{"compound": "orthorhombic CuAgPdO4", "space_group": "Imma", "system": "biaxially strained by -1% in the (001) plane", "method": "r2SCAN meta-GGA", "lattice constant a [Å]": 5.552, "lattice constant b [Å]": 6.115, "lattice constant c [Å]": 9.693, "density [g/cm³]": 6.899, "mean distance to the nearest neighbour [Å]": 1.987, "shortest distance from Cu to its first shell of neighbours [Å]": 1.910}
{"compound": "Li2AgIn", "space_group": "F-43m", "method": "LAK", "density of states within about 0.2 eV of the Fermi level [states/eV per atom]": 0.303, "mean Fermi velocity [10⁵ m/s]": 11.09}
{"compound": "monoclinic GaFeInF6", "space_group": "C2", "method": "PET-OMat-S (machine-learned potential)", "bulk modulus [GPa]": 34}
{"compound": "tetragonal MnPb2NSb", "space_group": "P4/mmm", "method": "PET-OMat-S (machine-learned potential)", "remark": "not the ground state", "elastic constant C44 [GPa]": 16.43, "Poisson's ratio (Hill average)": 0.331, "longitudinal speed of sound in a polycrystal [km/s]": 3.070, "transverse speed of sound in a polycrystal [km/s]": 1.544, "elastic Debye temperature [K]": 179.9}
{"compound": "cubic Bi2SnCd", "space_group": "Fm-3m", "system": "under an applied pressure of 6 GPa", "method": "r2SCAN meta-GGA", "lattice constant a [Å]": 7.475, "density [g/cm³]": 10.32, "mean distance to the nearest neighbour [Å]": 3.237, "shortest distance from Bi to its first shell of neighbours [Å]": 3.237, "longest distance from Bi to its first shell of neighbours [Å]": 3.237, "change in volume [%]": -9.023}
{"compound": "orthorhombic CoIr2Mo", "space_group": "Cmcm", "system": "biaxially strained by -0.75% in the (001) plane", "method": "DFT-LDA", "density of states within about 0.2 eV of the Fermi level [states/eV per atom]": 0.866}
{"compound": "HfAuF6", "space_group": "Fm-3m", "method": "TPSS", "density of states within about 0.2 eV of the Fermi level [states/eV per atom]": 0.728}
{"compound": "YN2", "space_group": "Fm-3m", "method": "HSE06 hybrid DFT", "density of states within about 0.2 eV of the Fermi level [states/eV per atom]": 0.813, "mean Fermi velocity [10⁵ m/s]": 5.226}